Calculated properties

monoclinic Nb1 S7 Se1 W3 (space group Cm, no. 8), Cl-for-S substitution (Cl_S) (site 4 of 7), 1 out of 14 by r2SCAN+D3(BJ) => density of states within about 0.4 eV of the Fermi level 0.171 states/eV per atom
orthorhombic ordered TiPtGe₀.₄Si₀.₆ (space group Imm2, no. 44), vanadium-for-Ti substitution (site 1 of 3), 1 out of 10 by r2SCAN0 (remark: doubtful) => calculated widest gap near the Fermi level 2.008 eV, calculated gap between filled and empty levels 2.008 eV
TlSe-type In₀.₅Ga₀.₅Te (space group I4/mcm, no. 140), Re-for-Ga substitution (Re_Ga), 1 out of 8 by BEEF-vdW (remark: doubtful: it includes the strain energy of another functional's geometry) => substitution energy 3.3 eV
monoclinic Bi1 In3 Te6 (space group P2₁/m, no. 11) by rVV10 => formation energy -0.2 eV per atom
trigonal Ca1 Ga2 Pt2 Sc1 (space group P3̄m1, no. 164) by PET-OMAD-S (machine-learned potential) => formation energy -1.0 eV per atom
tetragonal Ca2 Pd1 Si3 Zn4 (space group P4̄m2, no. 115) by r2SCAN => lattice constant a 4.074 Å, lattice constant c 10.68 Å
Ag1 Au2 Ge1 Sr1, slab cut parallel to the (010) plane, approximately 9 Å in thickness, {100}-oriented in the parent tetragonal frame, tin in place of the outermost germanium by PBEsol => density of states within about 0.2 eV of the Fermi level 0.492 states/eV per atom
RbGaP (space group C2/m), (010) surface, 4.0 Å film by HSE06 => calculated band gap 1.1 eV
orthorhombic Ga2 Se2 Sr1 Te2 (space group Cccm, no. 66) by HSE06 => calculated widest gap near the Fermi level 1.755 eV, calculated gap between filled and empty levels 1.755 eV
trigonal I6 Ru1 Zr1 (space group P31m, no. 157), neutral Ru self-interstitial (Ruᵢ), supercell size: 24 atoms by PBEsol+DMFT => largest lasting moment of a d shell in the paramagnet 0.348 μB, largest instantaneous moment of a d shell 1.509 μB
CaLa2Zn (space group Immm), (001) surface, 18.4 Å film by r2SCAN => surface energy 1.0 J/m²
Ba1 Ge3 Pd1, slab cut parallel to the (100) plane, slab thickness of about 9 Å by vdW-DF3-opt2 => work function 3.9 eV